DFT results

We ran harmonic transition-state theory on RPBE//rev-vdW-DF2 on the reaction Zr(N(CH3)2)2(Cp)* → Zr(N(CH3)2)(Cp)* + N(CH3)2* on Si-terminated ZrSi2(021) (axes c < a < b) (remark: the barrier may be far too high, as the path may not begin at the reactant's lowest pose) and found that its log10 of the forward rate constant in s⁻¹ (200 °C) is 13.0, its log10 of the forward rate constant in s⁻¹ (300 °C) is 13.1, its log10 of the forward rate constant in s⁻¹ (400 °C) is 13.1 and its log10 of the backward rate constant in s⁻¹ (300 °C, per site at unit coverages) is 4.3.

We ran CCSD(T)//ωB97X-D3(BJ) on the gas-phase ion-pair formation e⁻ + SnMe3F → SnMe3⁺ + F⁻ + e⁻ (remark: not checked against measurements) and found that its thermochemical threshold energy at 0 K is 8.41 eV.